First-principles data

With r2SCAN, we obtain for the (213) surface of ZrGaAl2 (space group I4/mmm) a WF of 3.9 eV.